crystal & case & functional & remark & result \\
\hline
Hf–N bond breaking by HF$_2$⁻(aq) in the Hf(OH)$_3$-NH$_2$ cluster model of an oxidized Hf nitride surface & 3 extra explicit H2O, [etchant] = 1 M, incoming ligand coordinates to the metal first & r2SCAN-D4/SMD//B3LYP-D4 & this method missed its lab check; includes the metal's uptake of water; the metal may hold too few waters & ΔG of the reactant complex vs. separated reactants (25 °C) -119.2 kJ/mol; G(TS1) − G(separated reactants) for Hf–F formation at 25 °C -87.7 kJ/mol; ΔG of the first intermediate (bond unbroken, new non-aqua ligand on the metal) vs. separated reactants at 25 °C -155.4 kJ/mol; Gibbs free energy of TS2 (Hf–F bond formation) relative to the separated reactants at 25 °C -113.0 kJ/mol; Gibbs energy of the 2nd intermediate with respect to the infinitely separated reactants at 25 °C (bond retained, new group other than water coordinated to the metal) -184.7 kJ/mol; free energy of the third transition state (Hf-N bond breaking) with respect to the isolated reactants at 25 °C -135.5 kJ/mol \\
Si(NH$_2$)$_3$-NHSiF$_3$ + HF reaction in water (Si–N bond breaking, silicon nitride cluster model) & associative pathway, 3 additional explicit waters, etchant concentration 1 mol/L & PBE0-D3(BJ)/SMD//B3LYP-D4 & this method missed its lab check & ΔG of the reactant complex vs. separated reactants (25 °C) 1.4 kJ/mol; G(TS1) − G(separated reactants) for Si–F formation at 25 °C 20.4 kJ/mol; Gibbs energy change from the separated reactants to the first intermediate (adduct) at 25 °C -53.6 kJ/mol; ΔG(IM2) relative to isolated reactants (adduct, T = 25 °C) -18.7 kJ/mol; Gibbs free energy of TS3 (Si–O bond formation with H transfer) relative to the separated reactants at 25 °C 34.3 kJ/mol; ΔG(separated reactants → adduct IM3) at 25 °C -57.4 kJ/mol \\
the aqueous cleavage of the Si-Ge bond of SiH(SiH3)2-GeH3 (a cluster model of SiGe) by HF & 3 further explicit waters, etchant at 1 mol/L, associative path & r2SCAN-D4/SMD//B3LYP-D4 & this method missed its lab check & ΔG of the reactant complex vs. separated reactants (25 °C) 31.4 kJ/mol; Gibbs energy change from the separated reactants to the first intermediate (adduct) at 25 °C 76.9 kJ/mol; relative Gibbs energy ΔG of INT2 (bond cleaved, incoming group bound to the central atom, 25 °C, separated reactants as zero) 105.8 kJ/mol; G(product complex) − G(separated reactants) at 25 °C -10.6 kJ/mol \\
B–O bond cleavage in B(OH)$_2$-OB(OH)$_2$ (a cluster model of B$_2$O$_3$) by H$_3$PO$_4$ in aqueous solution & associative pathway, 3 additional explicit waters, etchant concentration 1 mol/L & ωB97M-V/C-PCM//B3LYP-D4 & this method missed its lab check & ΔG of the reactant complex vs. separated reactants (25 °C) 19.8 kJ/mol; G(TS1) − G(separated reactants) for B–O formation at 25 °C 40.7 kJ/mol; Gibbs energy change from the separated reactants to the first intermediate (adduct) at 25 °C 40.9 kJ/mol; ΔG(IM2) relative to isolated reactants (adduct, T = 25 °C) 42.7 kJ/mol; free energy of the third transition state (B-O bond breaking) with respect to the isolated reactants at 25 °C 39.0 kJ/mol; G(product complex) − G(separated reactants) at 25 °C 15.5 kJ/mol \\
hydrolytic cleavage of the silicon–nitrogen bond of the SiCN model compound Si(NH$_2$)$_3$-NHSi(CH$_3$)$_3$ by H$_3$O⁺ in aqueous acid & associative pathway, 3 additional explicit waters, etchant concentration 1 mol/L & LC-ωPBE-D3(BJ)/SMD//B3LYP-D4 & this method missed its lab check & ΔG of the reactant complex vs. separated reactants (25 °C) -31.3 kJ/mol; G(TS1) − G(separated reactants) for Si–O formation at 25 °C -15.2 kJ/mol; Gibbs energy change from the separated reactants to the first intermediate (adduct) at 25 °C -21.3 kJ/mol; G(TS2) − G(separated reactants) for H transfer at 25 °C -8.1 kJ/mol; ΔG(IM2) relative to isolated reactants (adduct, T = 25 °C) -8.4 kJ/mol; G(TS3, 2 H transfers) − ΣG(isolated reactants) at 25 °C -8.7 kJ/mol \\
aqueous cleavage of the Si-O bond of Si(OSi(OH)3)F2-OSi(OH)3 (a cluster model of SiO2) by water & 3 additional explicit water molecules, pure water, associative mechanism & r2SCAN-D4/SMD//B3LYP-D4 & this method missed its lab check & ΔG of the reactant complex vs. separated reactants (25 °C) -9.3 kJ/mol; G(TS1) − G(separated reactants) for Si–O formation at 25 °C 16.8 kJ/mol; Gibbs energy change from the separated reactants to the first intermediate (adduct) at 25 °C 15.6 kJ/mol; ΔG(IM2) relative to isolated reactants (adduct, T = 25 °C) 21.0 kJ/mol; Gibbs free energy change from the isolated reactants to the third transition state (coupled Si-O cleavage and H transfer) at 25 °C 27.5 kJ/mol; G(product complex) − G(separated reactants) at 25 °C 0.8 kJ/mol \\
wet-etch reaction in which OH⁻(aq) breaks the Si-Si bond of silicon native oxide modeled as a SiH(OSiH$_3$)$_2$-SiH$_3$ cluster & associative pathway, 3 additional explicit waters, etchant concentration 1 mol/L & ωB97M-V/SMD//B3LYP-D4 & this method missed its lab check & ΔG of the reactant complex vs. separated reactants (25 °C) 41.5 kJ/mol; Gibbs energy change from the separated reactants to the first intermediate (adduct) at 25 °C -6.7 kJ/mol; free energy of the second transition state (Si–Si bond breaking) with respect to the isolated reactants at 25 °C 9.5 kJ/mol; relative Gibbs energy ΔG of INT2 (bond cleaved, incoming group bound to the central atom, 25 °C, separated reactants as zero) -20.9 kJ/mol; G(product complex) − G(separated reactants) at 25 °C -137.9 kJ/mol \\
aqueous cleavage of the Ti-N bond of Ti(OOH)(OH)2-NHTi(OH)3 (a cluster model of titanium nitride in peroxide) by H3PO4 & 3 extra explicit H2O, [etchant] = 1 M, incoming ligand coordinates to the metal first & ωB97M-V/C-PCM//B3LYP-D4 & this method missed its lab check; includes the metal's uptake of water; the metal may hold too few waters; forms with a further bridge, which can be much lower, were left out & ΔG of the reactant complex vs. separated reactants (25 °C) -13.7 kJ/mol; G(TS1) − G(separated reactants) for Ti–O formation at 25 °C 45.5 kJ/mol; ΔG of the first intermediate (bond unbroken, new non-aqua ligand on the metal) vs. separated reactants at 25 °C 27.7 kJ/mol; Gibbs energy of the 2nd intermediate with respect to the infinitely separated reactants at 25 °C (bond retained, new group other than water coordinated to the metal) -45.5 kJ/mol; free energy of the third transition state (Ti-N bond breaking) with respect to the isolated reactants at 25 °C -12.5 kJ/mol; G(product complex) − G(separated reactants) at 25 °C -90.7 kJ/mol \\
the aqueous cleavage of the Si-N bond of Si(NH2)3-NH2 (a cluster model of silicon nitride) by HF with H3PO4 & 3 further explicit waters, etchant at 1 mol/L, its parts already together, associative path & PBE0-D3(BJ)/SMD//B3LYP-D4 & this method missed its lab check & ΔG of the reactant complex vs. separated reactants (25 °C) -46.0 kJ/mol; G(TS1) − G(separated reactants) for Si–F formation at 25 °C -12.1 kJ/mol; Gibbs energy change from the separated reactants to the first intermediate (adduct) at 25 °C -98.5 kJ/mol; ΔG(IM2) relative to isolated reactants (adduct, T = 25 °C) -90.4 kJ/mol; Gibbs free energy of TS3 (Si–O bond formation with H transfer) relative to the separated reactants at 25 °C -63.8 kJ/mol; ΔG(separated reactants → adduct IM3) at 25 °C -139.3 kJ/mol \\
aqueous-phase reaction of HF$_2$⁻ and NH$_4$⁺ with the silicon cluster model Si(OH)$_3$-SiH$_3$ that breaks the Si–Si bond & 3 extra explicit H2O, [preassociated etchant] = 1 M, associative mechanism & r2SCAN-D4/SMD//B3LYP-D4 & this method missed its lab check & ΔG of the reactant complex vs. separated reactants (25 °C) 7.4 kJ/mol; G(TS1) − G(separated reactants) for Si–F formation at 25 °C 37.2 kJ/mol; Gibbs energy change from the separated reactants to the first intermediate (adduct) at 25 °C 21.7 kJ/mol; free energy of the second transition state (Si–Si bond breaking) with respect to the isolated reactants at 25 °C 59.5 kJ/mol; relative Gibbs energy ΔG of INT2 (bond cleaved, incoming group bound to the central atom, 25 °C, separated reactants as zero) 32.3 kJ/mol; Gibbs free energy of TS3 (Si–F bond formation with H transfer) relative to the separated reactants at 25 °C 71.6 kJ/mol \\
Si–O bond cleavage in Si(OSiH$_3$)F$_2$-OSiH$_3$ (a cluster model of SiO$_2$) by H$_2$SO$_4$ in aqueous solution & 3 extra explicit H2O, [preassociated etchant] = 1 M, associative mechanism & ωB97M-V/C-PCM//B3LYP-D4 & this method missed its lab check & ΔG of the reactant complex vs. separated reactants (25 °C) 34.9 kJ/mol; G(TS1) − G(separated reactants) for Si–O formation at 25 °C 56.7 kJ/mol; Gibbs energy change from the separated reactants to the first intermediate (adduct) at 25 °C 53.5 kJ/mol; ΔG(IM2) relative to isolated reactants (adduct, T = 25 °C) 72.0 kJ/mol; G(product complex) − G(separated reactants) at 25 °C 50.3 kJ/mol \\
aqueous cleavage of the Si-O bond of SiF3-OSi(CH3)3 (a cluster model of a silylated oxide or low-k film) by HF & associative pathway, 3 additional explicit waters, etchant concentration 1 mol/L & LC-ωPBE-D3(BJ)/SMD//B3LYP-D4 & this method missed its lab check & ΔG of the reactant complex vs. separated reactants (25 °C) 29.0 kJ/mol; free energy of activation from the separated reactants to the first transition state at 25 °C (Si–F bond formation with 2 hydrogen transfers) 42.8 kJ/mol; Gibbs energy change from the separated reactants to the first intermediate (adduct) at 25 °C 14.8 kJ/mol; free energy of the second transition state (Si-O bond formation with 2 hydrogen transfers) with respect to the isolated reactants at 25 °C 37.4 kJ/mol; ΔG(IM2) relative to isolated reactants (adduct, T = 25 °C) 4.2 kJ/mol; Gibbs free energy change from the isolated reactants to the third transition state (coupled Si-O cleavage and H transfer) at 25 °C 45.6 kJ/mol \\
aqueous-phase Si–O bond scission in the SiO$_2$ cluster model Si(OH)$_3$-OSi(OH)$_3$ by HF in the presence of H$_3$PO$_4$ & 3 extra explicit H2O, [preassociated etchant] = 1 M, associative mechanism & ωB97M-V/C-PCM//B3LYP-D4 & this method missed its lab check & ΔG of the reactant complex vs. separated reactants (25 °C) 27.3 kJ/mol; Gibbs free energy of the first transition state (Si-F bond formation and H transfer) relative to the separated reactants at 25 °C 64.8 kJ/mol; Gibbs energy change from the separated reactants to the first intermediate (adduct) at 25 °C 42.9 kJ/mol; ΔG(IM2) relative to isolated reactants (adduct, T = 25 °C) 31.4 kJ/mol; free energy of the third transition state (Si-O bond breaking) with respect to the isolated reactants at 25 °C 37.0 kJ/mol; G(product complex) − G(separated reactants) at 25 °C 5.7 kJ/mol \\
Si(NH$_2$)$_3$-N(SiH$_3$)$_2$ + HF reaction in water (Si–N bond breaking, silicon nitride cluster model) & associative pathway, 3 additional explicit waters, etchant concentration 1 mol/L & DLPNO-CCSD(T)/CBS//B3LYP-D4 plus ωB97M-V/SMD solvation & this method missed its lab check & ΔG of the reactant complex vs. separated reactants (25 °C) 12.9 kJ/mol; G(TS1) − G(separated reactants) for Si–F formation at 25 °C 19.2 kJ/mol; Gibbs energy change from the separated reactants to the first intermediate (adduct) at 25 °C -33.5 kJ/mol; free energy of the second transition state (2 hydrogen transfers) with respect to the isolated reactants at 25 °C 13.4 kJ/mol; ΔG(IM2) relative to isolated reactants (adduct, T = 25 °C) 4.8 kJ/mol; G(TS3, Si-O forming) − G(separated reactants) at 25 °C 32.4 kJ/mol \\
the aqueous cleavage of the Si-N bond of Si(NH2)3-N(SiH3)2 (a cluster model of silicon nitride) by HF with H3O⁺ & 3 further explicit waters, etchant at 1 mol/L, its parts already together, associative path & LC-ωPBE-D3(BJ)/SMD//B3LYP-D4 & this method missed its lab check & ΔG of the reactant complex vs. separated reactants (25 °C) -29.6 kJ/mol; G(TS1) − G(separated reactants) for Si–O formation at 25 °C -26.6 kJ/mol; Gibbs energy change from the separated reactants to the first intermediate (adduct) at 25 °C -48.4 kJ/mol; ΔG(IM2) relative to isolated reactants (adduct, T = 25 °C) -94.7 kJ/mol; ΔG(separated reactants → adduct IM3) at 25 °C -92.1 kJ/mol; TS4 Gibbs free energy w.r.t. reactants at infinite separation (Si–F bond making, 25 °C) -64.6 kJ/mol \\
Si(OSiH$_3$)$_2$(NH$_2$)-OSiH$_3$ + OH⁻ reaction in water (Si–O cleavage, silicon oxynitride cluster model) & associative pathway, 3 additional explicit waters, etchant concentration 1 mol/L & PBE0-D3(BJ)/SMD//B3LYP-D4 & this method missed its lab check & ΔG of the reactant complex vs. separated reactants (25 °C) 36.7 kJ/mol; G(TS1) − G(separated reactants) for Si–O formation at 25 °C 51.7 kJ/mol; relative Gibbs energy of the intermediate adduct (25 °C, separated reactants taken as zero) 4.5 kJ/mol; Gibbs energy at 25 °C of the second transition state, where the silicon–oxygen bond breaks, referenced to infinitely separated reactants 32.4 kJ/mol; G(product complex) − G(separated reactants) at 25 °C -21.0 kJ/mol \\
F⁻ attack in aqueous solution that breaks the Si–Si bond of SiH(OH)-Si on a (100)-type edge of a ten-atom silicon cage passivated with hydrogen & associative pathway, 3 additional explicit waters, etchant concentration 1 mol/L & LC-ωPBE-D3(BJ)/SMD//B3LYP-D4 & this method missed its lab check & ΔG of the reactant complex vs. separated reactants (25 °C) 21.7 kJ/mol; G(TS1) − G(separated reactants) for Si–F formation at 25 °C 56.9 kJ/mol; Gibbs energy change from the separated reactants to the first intermediate (adduct) at 25 °C 41.0 kJ/mol; relative Gibbs energy ΔG of INT2 (bond cleaved, incoming group bound to the central atom, 25 °C, separated reactants as zero) 61.3 kJ/mol; ΔG(separated reactants → H-transfer TS3) at 25 °C 66.6 kJ/mol; G(product complex) − G(separated reactants) at 25 °C -19.4 kJ/mol \\
solution-phase oxidation by HO$_2$⁻ of the Si–Si linkage in SiH$_2$(OH)–Si(SiH$_3$)$_3$ (a cluster mimicking silicon, with water as solvent) & 3 extra explicit H2O, [etchant] = 1 M, multistep oxidation pathway & ωB97M-V/SMD//B3LYP-D4 & this method missed its lab check & ΔG of the reactant complex vs. separated reactants (25 °C) -15.7 kJ/mol; G(TS1) − G(separated reactants) for Si–O formation at 25 °C 17.9 kJ/mol; relative Gibbs energy of the intermediate adduct (25 °C, separated reactants taken as zero) -8.4 kJ/mol; free energy of the second transition state (formation of the Si-O bond with cleavage of the Si-Si and O-O bonds) with respect to the isolated reactants at 25 °C 9.2 kJ/mol; G(product complex) − G(separated reactants) at 25 °C -512.8 kJ/mol \\
the aqueous cleavage of the Si-N bond of Si(NHSiH3)3-NH2 (a cluster model of silicon nitride) by H2O2 (keeping its O-O bond) & 3 further explicit waters, etchant at 1 mol/L, associative path & ωB97M-V/SMD//B3LYP-D4 & this method missed its lab check & ΔG of the reactant complex vs. separated reactants (25 °C) 24.8 kJ/mol; G(TS1) − G(separated reactants) for Si–O formation at 25 °C 54.1 kJ/mol; relative Gibbs energy of the intermediate adduct (25 °C, separated reactants taken as zero) 13.8 kJ/mol; Gibbs energy at 25 °C of the second transition state, where the silicon–nitrogen bond breaks, referenced to infinitely separated reactants 16.8 kJ/mol; G(product complex) − G(separated reactants) at 25 °C -20.5 kJ/mol \\
aqueous cleavage of the Al-F bond of [AlF(H2O)4-F]⁺ by F⁻ & 3 extra explicit H2O, [etchant] = 1 M, incoming ligand coordinates to the metal first & DLPNO-CCSD(T)/CBS//B3LYP-D4 plus ωB97M-V/SMD solvation & this method missed its lab check & ΔG of the reactant complex vs. separated reactants (25 °C) -6.9 kJ/mol; G(TS1) − G(separated reactants) for Al–F formation at 25 °C 30.9 kJ/mol; Gibbs free energy of the intermediate (bond intact, new non-water ligand on the metal) relative to the separated reactants at 25 °C -37.7 kJ/mol; Gibbs energy at 25 °C of the second transition state, where the aluminum–fluorine bond breaks, referenced to infinitely separated reactants 30.5 kJ/mol; G(product complex) − G(separated reactants) at 25 °C -8.6 kJ/mol \\
rupture of the silicon–oxygen bond of the low-k organosilicate model compound Si(CH$_3$)(OH)$_2$-OSiH$_3$ by HCl in an aqueous medium & 3 extra explicit H2O, [preassociated etchant] = 1 M, associative mechanism & r2SCAN-D4/SMD//B3LYP-D4 & this method missed its lab check & ΔG of the reactant complex vs. separated reactants (25 °C) 7.3 kJ/mol; free energy of activation from the separated reactants to the first transition state at 25 °C (Si–Cl bond formation with 2 hydrogen transfers) 85.4 kJ/mol; relative Gibbs energy of the intermediate adduct (25 °C, separated reactants taken as zero) 89.5 kJ/mol; G(product complex) − G(separated reactants) at 25 °C 55.1 kJ/mol \\
aqueous reaction in which the HO$_2$⁻ anion oxidizes the silicon–germanium bond of the SiGe model cluster Si(GeH$_3$)(OH)$_2$-GeH$_3$ & 3 extra explicit H2O, [etchant] = 1 M, multistep oxidation pathway & ωB97M-V/C-PCM//B3LYP-D4 & this method missed its lab check & ΔG of the reactant complex vs. separated reactants (25 °C) -25.8 kJ/mol; G(TS1) − G(separated reactants) for Si–O formation at 25 °C 11.9 kJ/mol; relative Gibbs energy of the intermediate adduct (25 °C, separated reactants taken as zero) -22.1 kJ/mol; ΔG(isolated reactants → TS2) at 25 °C (Ge-O formation, Si-Ge and O-O cleavage and H transfer in TS2) 5.1 kJ/mol; G(product complex) − G(separated reactants) at 25 °C -480.1 kJ/mol \\
the aqueous cleavage of the Si-Cl bond of Si(OSiH3)(OH)2-Cl (a cluster model of SiO2 with leftover Cl) by OH⁻ & 3 further explicit waters, etchant at 1 mol/L, direct path with no adduct & LC-ωPBE-D3(BJ)/SMD//B3LYP-D4 & this method missed its lab check & ΔG of the reactant complex vs. separated reactants (25 °C) -23.5 kJ/mol; ΔG$_{TS}$ vs. isolated reactants (Si–O formation + Si–Cl scission, T = 25 °C) 26.4 kJ/mol; G(product complex) − G(separated reactants) at 25 °C -107.1 kJ/mol \\
aqueous cleavage of the Si-Si bond of SiH2(OH)-SiH2BH3⁻ (a cluster model of boron-doped silicon) by HF2⁻ & associative pathway, 3 additional explicit waters, etchant concentration 1 mol/L & PBE0-D3(BJ)/SMD//B3LYP-D4 & this method missed its lab check; continuum solvation is poor at so high a charge & ΔG of the reactant complex vs. separated reactants (25 °C) 19.2 kJ/mol; relative Gibbs energy of the intermediate adduct (25 °C, separated reactants taken as zero) 57.0 kJ/mol; ΔG(25 °C) for separated reactants → TS2 (2 H transfers accompanying Si–Si cleavage) 129.3 kJ/mol; G(product complex) − G(separated reactants) at 25 °C -76.2 kJ/mol \\
aqueous cleavage of the Al-O bond of Al(OH)2(H2O)-OSi(OH)3 (a cluster model of a silicate of Al) by acetic acid & 3 extra explicit H2O, [etchant] = 1 M, incoming ligand coordinates to the metal first & ωB97M-V/C-PCM//B3LYP-D4 & this method missed its lab check; includes the metal's uptake of water; the metal may hold too few waters; forms with a further bridge, which can be much lower, were left out & ΔG of the reactant complex vs. separated reactants (25 °C) -17.4 kJ/mol; G(TS1) − G(separated reactants) for Al–O formation at 25 °C -12.9 kJ/mol; ΔG of the first intermediate (bond unbroken, new non-aqua ligand on the metal) vs. separated reactants at 25 °C -29.3 kJ/mol; G(TS2) − G(separated reactants) for H transfer at 25 °C -6.5 kJ/mol; Gibbs energy of the 2nd intermediate with respect to the infinitely separated reactants at 25 °C (bond retained, new group other than water coordinated to the metal) -7.4 kJ/mol; free energy of the third transition state (Al-O bond breaking) with respect to the isolated reactants at 25 °C 10.8 kJ/mol \\
aqueous cleavage of the Si-O bond of Si(OH)3-OSO2OH (a cluster model of SiO2 in sulfuric acid) by water (helped by H3PO4) & associative pathway, 3 additional explicit waters, etchant concentration 1 mol/L & r2SCAN-D4/SMD//B3LYP-D4 & this method missed its lab check & ΔG of the reactant complex vs. separated reactants (25 °C) -38.7 kJ/mol; G(TS1) − G(separated reactants) for Si–O formation at 25 °C 3.5 kJ/mol; relative Gibbs energy of the intermediate adduct (25 °C, separated reactants taken as zero) -15.0 kJ/mol; Gibbs free energy of TS2 (Si–O bond cleavage with H transfer) relative to the separated reactants at 25 °C -15.2 kJ/mol; G(product complex) − G(separated reactants) at 25 °C -43.3 kJ/mol \\
acid hydrolysis of the Si–Si bond in the silicon cluster model Si(SiH$_3$)(OH)$_2$-SiH$_3$ by H$_3$O⁺ in aqueous solution & reactants plus 3 explicit H2O, etchant conc. 1 M, direct non-adduct route & r2SCAN-D4/SMD//B3LYP-D4 & this method missed its lab check; probably too high, as the hydronium must stay beside the bond & ΔG of the reactant complex vs. separated reactants (25 °C) 24.0 kJ/mol; Gibbs free energy of the transition state (Si–O formation, Si–Si cleavage and 3 H transfers) relative to the separated reactants at 25 °C 132.1 kJ/mol; G(product complex) − G(separated reactants) at 25 °C -66.0 kJ/mol \\
aqueous cleavage of the Si-O bond of Si(OH)3-OSiH3 (a cluster model of SiO2) by water (helped by acetic acid) & associative pathway, 3 additional explicit waters, etchant concentration 1 mol/L & LC-ωPBE-D3(BJ)/SMD//B3LYP-D4 & this method missed its lab check & ΔG of the reactant complex vs. separated reactants (25 °C) 13.0 kJ/mol; G(TS1) − G(separated reactants) for Si–O formation at 25 °C 63.6 kJ/mol; Gibbs energy change from the separated reactants to the first intermediate (adduct) at 25 °C 56.6 kJ/mol; G(TS2) − G(separated reactants) for H transfer at 25 °C 74.2 kJ/mol; ΔG(IM2) relative to isolated reactants (adduct, T = 25 °C) 75.6 kJ/mol; ΔG(separated reactants → adduct IM3) at 25 °C 71.0 kJ/mol \\
reaction of the SiGe model cluster Ge(SiH$_3$)(OH)$_2$-SiH$_3$ with OH⁻ and N(CH$_3$)$_4$⁺ in water that breaks the Ge–Si bond & 3 extra explicit H2O, [preassociated etchant] = 1 M, associative mechanism & r2SCAN-D4/SMD//B3LYP-D4 & this method missed its lab check & ΔG of the reactant complex vs. separated reactants (25 °C) -6.4 kJ/mol; free energy of activation from the separated reactants to the first transition state at 25 °C (Ge–O bond formation with 2 hydrogen transfers) 24.6 kJ/mol; Gibbs energy change from the separated reactants to the first intermediate (adduct) at 25 °C 14.9 kJ/mol; Gibbs energy at 25 °C of the second transition state, where the germanium–silicon bond breaks, referenced to infinitely separated reactants 66.1 kJ/mol; relative Gibbs energy ΔG of INT2 (bond cleaved, incoming group bound to the central atom, 25 °C, separated reactants as zero) 56.4 kJ/mol; ΔG(separated reactants → H-transfer TS3) at 25 °C 55.5 kJ/mol \\
OH⁻-induced splitting of Y(OH)$_2$(H$_2$O)-OY(OH)$_2$(H$_2$O) (Y$_2$O$_3$ model cluster) at its Y–O bond under aqueous conditions & 3 additional explicit water molecules, 1 M etchant, hydrolysis & LC-ωPBE-D3(BJ)/SMD//B3LYP-D4 & this method missed its lab check; includes the metal's uptake of water; the metal may hold too few waters; forms with a further bridge, which can be much lower, were left out & ΔG of the reactant complex vs. separated reactants (25 °C) -60.7 kJ/mol; free energy barrier to Y–O bond breaking measured from the isolated reactants at 25 °C -29.2 kJ/mol; G(product complex) − G(separated reactants) at 25 °C -34.1 kJ/mol \\
HF$_2$⁻-induced splitting of Ga(OH)F(H$_2$O)-OGa(OH)$_2$(H$_2$O) (Ga$_2$O$_3$ model cluster) at its Ga–O bond under aqueous conditions & 3 extra explicit H2O, [etchant] = 1 M, incoming ligand coordinates to the metal first & LC-ωPBE-D3(BJ)/SMD//B3LYP-D4 & this method missed its lab check; includes the metal's uptake of water; the metal may hold too few waters; forms with a further bridge, which can be much lower, were left out & ΔG of the reactant complex vs. separated reactants (25 °C) -3.0 kJ/mol; G(TS1) − G(separated reactants) for Ga–F formation at 25 °C 20.3 kJ/mol; ΔG of the first intermediate (bond unbroken, new non-aqua ligand on the metal) vs. separated reactants at 25 °C -24.9 kJ/mol; Gibbs free energy of TS2 (Ga–F bond formation) relative to the separated reactants at 25 °C 0.2 kJ/mol; Gibbs energy of the 2nd intermediate with respect to the infinitely separated reactants at 25 °C (bond retained, new group other than water coordinated to the metal) -41.8 kJ/mol; free energy of the third transition state (Ga-O bond breaking) with respect to the isolated reactants at 25 °C -5.9 kJ/mol \\
Si-O bond-breaking step in wet etching of SiO$_2$ (modeled by the Si(OH)$_3$-OSiH$_3$ cluster) by liquid water & 3 additional explicit water molecules, pure water, associative mechanism & ωB97M-V/SMD//B3LYP-D4 & this method missed its lab check & ΔG of the reactant complex vs. separated reactants (25 °C) 11.1 kJ/mol; Gibbs energy change from the separated reactants to the first intermediate (adduct) at 25 °C 54.8 kJ/mol; ΔG(IM2) relative to isolated reactants (adduct, T = 25 °C) 85.5 kJ/mol; ΔG(separated reactants → adduct IM3) at 25 °C 73.9 kJ/mol; G$_{rel}$ of the 4th TS (Si–O bond-breaking step, 25 °C, separated reactants as reference) 74.8 kJ/mol; G(product complex) − G(separated reactants) at 25 °C 24.5 kJ/mol \\